First-principles data

GFN1-xTB (tight binding) run on trigonal ordered Si0.5Ge0.25Sn0.25 (P3m1), (0001) plane strained biaxially by -3% finished: E(ε) − E(0) = 19.26 meV atom⁻¹, mean biaxial stress (tension positive) = -4.120 GPa
PBEsol run on NiFe (R-3m), +0.5% biaxial strain in the (0001) plane (remark: doubtful) finished: E(ε) − E(0) = 0.613 meV atom⁻¹
PBEsol run on rhombohedral Al1 In1 O3 (R32), (11-20) plane strained biaxially by +1.6% finished: E(ε) − E(0) = 5.151 meV atom⁻¹, mean biaxial stress (tension positive) = 4.946 GPa
non-SCC DFTB (tight binding) run on rutile-type silica, sheared by +1.5% between the [110] and [001] axes finished: E(ε) − E(0) = 1.479 meV atom⁻¹, shear stress σs = 4.226 GPa
PET-OMat-S (machine-learned potential) run on tetragonal H6 In1 Mg2 Tl1 (P4/mmm), (100)-plane biaxial strain: +3.6%, cell clamped out of plane finished: E(ε) − E(0) = 8.666 meV atom⁻¹, mean biaxial stress (tension positive) = 2.743 GPa
PBE run on orthorhombic Hf1 S4 Sn1 (Cmmm), (001) plane strained biaxially by -1% finished: E(ε) − E(0) = 1.793 meV atom⁻¹, mean biaxial stress (tension positive) = -1.155 GPa
MACE-MPA-0+D3(BJ) (machine-learned potential) run on 1T-tin diselenide (P-3m1), sheared by +3% between the [1-100] and [11-20] axes finished: E(ε) − E(0) = 2.178 meV atom⁻¹, shear stress σs = 0.904 GPa
MACE-MPA-0 (machine-learned potential) run on orthorhombic B1 Co1 Fe1 (Ima2), (001) plane strained biaxially by -1.5% finished: E(ε) − E(0) = 6.222 meV atom⁻¹, mean biaxial stress (tension positive) = -7.761 GPa
rev-vdW-DF2 run on hexagonal Mo1 Se1 Te1 (P-6m2), (0001) plane strained biaxially by +1.2% finished: E(ε) − E(0) = 3.465 meV atom⁻¹, mean biaxial stress (tension positive) = 2.081 GPa
rigid-ion Morse (force field) run on rhombohedral ordered Mg0.75Zn0.25O (R3m), (0001) plane strained biaxially by +2% finished: E(ε) − E(0) = 8.438 meV atom⁻¹, mean biaxial stress (tension positive) = 6.879 GPa
rigid-ion Morse (force field) run on monoclinic zinc metagermanate (ZnGeO3) (C2/c), uniaxial strain ε = +3.6% along [001] finished: E(ε) − E(0) = 7.245 meV atom⁻¹, σ_uniaxial (tensile > 0) = 5.088 GPa
PET-OMAD-S+D3(BJ) (machine-learned potential) run on orthorhombic tantalum pentoxide (Ta2O5) (Pmm2), (100)-plane biaxial strain: +3%, cell clamped out of plane finished: E(ε) − E(0) = 34.03 meV atom⁻¹, mean biaxial stress (tension positive) = 13.27 GPa
PET-OMat-S (machine-learned potential) run on Sr2TiMnO6 (P4/mmm), +3% shear strain between [110] and [001] (remark: not the ground state) finished: E(ε) − E(0) = 3.544 meV atom⁻¹, shear stress σs = 3.156 GPa
GFN1-xTB (tight binding) run on rhombohedral C2 Hf1 N3 Ti4 (R3m), (0001) plane strained biaxially by -0.5% finished: E(ε) − E(0) = 0.471 meV atom⁻¹, mean biaxial stress (tension positive) = -2.258 GPa
PET-OMat-S (machine-learned potential) run on hexagonal C1 N1 Nb1 Ta1 (P-6), uniaxial strain ε = -2% along [0001] finished: E(ε) − E(0) = 8.715 meV atom⁻¹, σ_uniaxial (tensile > 0) = -11.51 GPa
PBE run on trigonal Al6 O1 Zr10 (P-31m), (11-20)-plane biaxial strain: -3.6%, cell clamped out of plane (remark: doubtful) finished: E(ε) − E(0) = 41.76 meV atom⁻¹
PET-MAD-S 1.6 (machine-learned potential) run on monoclinic ordered W0.5Mo0.5Pt (Pm), uniaxial strain ε = +4.5% along [001] finished: E(ε) − E(0) = 25.35 meV atom⁻¹, σ_uniaxial (tensile > 0) = 11.21 GPa
PET-OMat-S (machine-learned potential) run on potarite (PdHg) (P4/mmm), +4.5% biaxial strain in the (001) plane finished: E(ε) − E(0) = 12.40 meV atom⁻¹, mean biaxial stress (tension positive) = 1.705 GPa
MACE-MPA-0 (machine-learned potential) run on BaMnSb2 (I4/mmm), +3% biaxial strain in the (001) plane, other dimensions held finished: E(ε) − E(0) = 14.40 meV atom⁻¹, mean biaxial stress (tension positive) = 2.347 GPa
GFN1-xTB (tight binding) run on monoclinic ordered Ga0.5Al0.5P (Cm), (001) plane strained biaxially by +1.6% finished: E(ε) − E(0) = 4.155 meV atom⁻¹, mean biaxial stress (tension positive) = 1.883 GPa
revPBE run on rhombohedral Al1 Bi1 O3 (R3m), (0001) plane strained biaxially by -1.2% finished: E(ε) − E(0) = 3.617 meV atom⁻¹, mean biaxial stress (tension positive) = -4.091 GPa
LDA run on orthorhombic Bi1 Sb1 Se3 (Pnma), uniaxial strain ε = -1% along [010] finished: E(ε) − E(0) = 0.576 meV atom⁻¹, σ_uniaxial (tensile > 0) = -0.704 GPa
PBEsol run on Fe1 P1 Te3, 2D sheet, uniaxial strain εyy = +2%, y in-plane and ⊥ shortest lattice vector finished: E(ε) − E(0) = 3.040 meV atom⁻¹, σ2D (uniaxial, tensile positive) = 1.289 N/m
PBEsol run on monoclinic magnesium germanium nitride (MgGeN2) (P21/c), (010) plane strained biaxially by +2% finished: E(ε) − E(0) = 5.719 meV atom⁻¹, mean biaxial stress (tension positive) = 4.005 GPa